Computed values

Q: What does r²SCAN on HSE06 geometries give for the C_O–F_i pair in quartz (silicon(IV) oxide) (No. 154) (charge 0, spin 1/2, about C1 symmetry, nucleus: O with 2 Si at 1.61 to 1.62 Å, 2.79 Å from the atom with the most spin) (remark: in a test radical the isotropic part was over 25% off the all-electron value)?
A: The ¹⁷O A_iso is -5.51 MHz and the b(¹⁷O) in A∥ = a + 2b is -3.43 MHz.

Task: estimate the r²SCAN on HSE06 geometries result for the point defect N_O in monoclinic hafnium(IV) oxide (charge 0, spin 1/2, on the O site with 3 Hf at a mean 2.08 Å, about C1 symmetry, nucleus: O with 3 Hf at 2.05 to 2.13 Å, 2.79 Å from the atom with the most spin) (remark: this charge is never the stable one; in a test radical the isotropic part was over 25% off the all-electron value).
Answer: ¹⁷O A_iso -8.66 MHz and b(¹⁷O) in A∥ = a + 2b -5.32 MHz

Task: estimate the HSE06 result for the Al_Ga–F_i pair in indium gallium zinc oxide (No. 10) (Ga and Zn ordered in rows, charge +2, spin 3/2, about C1 symmetry, nucleus: O with 1 Ga at 1.91 Å and 2 Zn at 2.04 Å, 5.87 Å from the atom with the most spin).
Answer: ¹⁷O A_iso -17.5 MHz, b(¹⁷O) in A∥ = a + 2b -36.4 MHz, ¹⁷O CQ -10.4 MHz, asymmetry parameter of the electric-field-gradient (EFG) tensor 0.21, spin density integrated over the atom's Voronoi cell 0.693 electrons and integrated s spin density inside the atomic PAW sphere 0.012 electrons

Task: estimate the DD-PBE0 on HSE06 geometries result for Cr on Al's site in α-Al2O3 (R-3c) (charge 0, spin 3/2, about C3 symmetry, nucleus: O with 3 Al at 1.84 to 1.96 Å and 1 Cr at 1.94 Å, 1.94 Å from the atom with the most spin, mean of 3 alike).
Answer: ¹⁷O A_iso 2.12 MHz, b(¹⁷O) in A∥ = a + 2b 1.45 MHz, ¹⁷O CQ 2.43 MHz and spin density integrated over the atom's Voronoi cell 0.031 electrons

Q: What does r²SCAN on HSE06 geometries give for the point defect B_Si in zircon-type hafnium(IV) silicate (charge 0, spin 1/2, about Cs symmetry, nucleus: O with 1 B at 1.63 Å and 2 Hf at 2.30 to 2.37 Å, with the most spin) (remark: in a test radical the isotropic part was over 25% off the all-electron value)?
A: The ¹⁷O A_iso is -93.5 MHz and the b(¹⁷O) in A∥ = a + 2b is -113 MHz.

Task: estimate the HSE06 result for interstitial H in MgO (Fm-3m) (charge 0, spin 1/2, about Td symmetry, nucleus: O with 1 H at 1.93 Å and 6 Mg at 2.06 to 2.19 Å, 1.93 Å from the atom with the most spin, mean of 4 alike) (remark: this charge is never the stable one).
Answer: ¹⁷O A_iso -86.0 MHz, b(¹⁷O) in A∥ = a + 2b -19.0 MHz, ¹⁷O CQ -0.36 MHz, asymmetry parameter of the electric-field-gradient (EFG) tensor 0.00, spin density integrated over the atom's Voronoi cell 0.112 electrons and integrated s spin density inside the atomic PAW sphere 0.010 electrons

Q: What does DD-PBE0 on HSE06 geometries give for P on Si's site next to interstitial H in Si2N2O (Cmc21) (charge -1, spin 1/2, about C1 symmetry, nucleus: O with 1 P at 1.63 Å and 1 Si at 1.64 Å, 1.63 Å from the atom with the most spin) (remark: this charge is never the stable one)?
A: The ¹⁷O A_iso is -7.98 MHz, the b(¹⁷O) in A∥ = a + 2b is -9.53 MHz, the ¹⁷O CQ is -5.32 MHz and the spin density integrated over the atom's Voronoi cell is 0.059 electrons.

Task: estimate the DD-PBE0 on HSE06 geometries result for the V_Zn–H_i pair in B4 zinc monoxide (charge +1, spin 1, about Cs symmetry, nucleus: O with 3 Zn at 2.01 to 2.02 Å, with the most spin, mean of 2 alike).
Answer: ¹⁷O A_iso -24.6 MHz, b(¹⁷O) in A∥ = a + 2b -60.7 MHz, ¹⁷O CQ -12.9 MHz and spin density integrated over the atom's Voronoi cell 0.826 electrons

Task: estimate the PBEsol on HSE06 geometries result for the O_i–O_i pair in baddeleyite (zirconium(IV) oxide) (charge +1, spin 1/2, about C1 symmetry, nucleus: O with 1 O at 1.36 Å and 3 Zr at 2.22 to 2.83 Å, part of the defect and with the most spin).
Answer: ¹⁷O A_iso -22.0 MHz, b(¹⁷O) in A∥ = a + 2b -85.5 MHz and spin density integrated over the atom's Voronoi cell 0.471 electrons

Q: What does DD-PBE0 on HSE06 geometries give for interstitial H in HfZrO4 (Pc) (polar orthorhombic phase, Hf and Zr in alternate (001) planes, charge 0, spin 1/2, about C1 symmetry, nucleus: O with 2 Hf at 2.12 to 2.27 Å and 2 Zr at 2.14 to 2.22 Å, 2.22 Å from the atom with the most spin) (remark: this charge is never the stable one)?
A: The ¹⁷O A_iso is -11.4 MHz, the b(¹⁷O) in A∥ = a + 2b is -6.40 MHz and the spin density integrated over the atom's Voronoi cell is 0.056 electrons.

Task: estimate the HSE06 result for the point defect Mn_Ga in monoclinic gallium sesquioxide (charge +1, spin 3/2, on the Ga site with 6 O at a mean 2.00 Å, about Cs symmetry, nucleus: O with 3 Ga at 1.89 to 2.13 Å and 1 Mn at 1.92 Å, 1.92 Å from the atom with the most spin).
Answer: ¹⁷O A_iso 1.19 MHz, b(¹⁷O) in A∥ = a + 2b 3.03 MHz, spin density integrated over the atom's Voronoi cell -0.028 electrons, integrated s spin density inside the atomic PAW sphere -0.001 electrons and Np↑ − Np↓ in the atom's PAW sphere -0.036 electrons

Q: What does r²SCAN on HSE06 geometries give for the Mg_In–V_In pair in c-diindium trioxide (charge 0, spin 1, on the In site with 6 O at a mean 2.18 Å and the In site with 6 O at a mean 2.19 Å, about C1 symmetry, nucleus: O with 3 In at 2.07 to 2.15 Å, 2.82 Å from the atom with the most spin) (remark: in a test radical the isotropic part was over 25% off the all-electron value)?
A: The ¹⁷O A_iso is -5.03 MHz and the b(¹⁷O) in A∥ = a + 2b is -4.60 MHz.

Q: What does PBEsol on HSE06 geometries give for Cu on Ge's site in rutile GeO2 (P42/mnm) (charge -1, spin 1, about D2h symmetry, nucleus: O with 3 Ge at 1.89 Å, 4.35 Å from the atom with the most spin, mean of 2 alike)?
A: The ¹⁷O A_iso is -5.51 MHz, the b(¹⁷O) in A∥ = a + 2b is -1.73 MHz, the ¹⁷O CQ is 7.85 MHz and the spin density integrated over the atom's Voronoi cell is 0.019 electrons.